Simulation summary

δ-Al₃Ni₂, lead on the aluminum site (11-fold site), 1 in 18
functional: MS-PBEl
remark: doubtful: it includes the strain energy of another functional's geometry
substitution energy E_sub: 1.64 eV